## beta-Pb3(PO4)2 (space group R-3m)
r²SCAN+rVV10 results
electrons per atom (filled shells, Pb 6s): 1.9
band centre from the valence band top (filled shells, Pb 6s): -5.25 eV
electrons per atom (filled shells, Pb 6p): 0.8
band centre from the valence band top (filled shells, Pb 6p): -4.12 eV
electrons per atom (filled shells, P 3p): 1.0
band centre from the valence band top (filled shells, P 3p): -5.22 eV